Calculated properties

According to DFT-LDA, ordered Sb2Se1.5S1.5 in Pmn21, No. 31 (-1.6% biaxial strain parallel to (010)) has a directional harmonic mean hole mass ⟨1/m_h*⟩⁻¹ of 0.560 m0, a total energy per atom referenced to zero strain of 3.513 meV per atom and a mean in-plane stress (negative in compression) of -1.433 GPa.

According to PBE+D3(BJ), BiS6Sb3 in R3m, No. 160 (remark: doubtful: the gap is so narrow that the bands may be inverted) has a directional harmonic mean hole mass ⟨1/m_h*⟩⁻¹ of 0.300 m0.